First-principles data

ωB97X-D3(BJ) run on reactant complex of the gas-phase oxygen transfer Ir(hfac)(CO) + N2O → IrO(hfac)(CO) + N2, singlet; hfac: hexafluoroacetylacetonate finished: N-O distance (bond that the reaction breaks) = 1.18 Å, N-O Mayer bond order (bond that the reaction breaks) = 1.84, Ir-O distance (bond that the reaction forms) = 4.26 Å, Ir-O Mayer bond order (bond that the reaction forms) = 0.05